First-principles data

| formula | functional | work of separation (WoS) [J/m2] | minimum interfacial distance [angstrom] | interface dipole barrier [eV] |
|---|---|---|---|---|
| GaAs (110)/CeO2 (110) interface | r2SCAN+rVV10 | 1.31 | 1.89 | 1.62 |